DFT results

Crystal, Space group, Method, Result
monoclinic AlScCa3SiS8, Pc, HSE06 hybrid DFT, calculated smallest direct gap 3.83 eV
rhombohedral LaLi5NaSb3, R3m, HSE06 hybrid DFT, calculated smallest direct gap 1.33 eV; calculated fundamental gap including spin–orbit effects 0.43 eV